At the LDA level, Cu<sub>2</sub>GeS<sub>3</sub> (copper germanium sulphide) (Imm2) shows a DOS near E<sub>F</sub> (about ±0.4 eV) of 0.142 states/eV per atom.

According to r2SCAN+SOC, NbTa<sub>2</sub>TiC<sub>4</sub> (P4mm) has a formation energy per atom of -0.8 eV/atom.

At the HSE12 level, AgZn (Fd-3m) shows a compression modulus of 88 GPa.

According to BLYP, the (101) surface of IrPtSn4 (P4/mmm) (14.8 Å film) has a DOS near E<sub>F</sub> (about ±0.2 eV) of 0.299 states/eV per atom.

According to HSE06, the (11-20) face of CuSrGe (P-6m2) (10.4 Å thick) has a WF of 3.4 eV.

At the MACE-MPA-0+D3(BJ) (machine-learned potential) level, PbIn<sub>7</sub>O<sub>12</sub> (P-1) (widely separated impurity pair) shows an energy of the pair relative to the two isolated defects of 0.139 eV.

At the LDA level, Pt<sub>2</sub>B (P6<sub>3</sub>/mmc) shows a DOS near E<sub>F</sub> (about ±0.4 eV) of 0.498 states/eV per atom.

According to r²SCAN, the point defect Cu<sub>Zn</sub> in a sheet of ZnSnS<sub>2</sub> (on 1 of 8 sublattice sites) (remark: doubtful) has an ionization energy of 6.0 eV.